Calculated properties

With PBEsol, we obtain for CsPbBrCl₂ perovskite (P4/mmm) (+1.5% strain applied along the [001] axis) an a of 5.609 angstrom, a unit-cell parameter c of 5.991 angstrom, a crystallographic density Dx of 4.326 g/cm³, a ⟨dNN⟩ of 3.075 angstrom, a d_min(Cs–first shell) of 3.966 angstrom and a longest Cs bond length in the first coordination shell of 4.103 angstrom.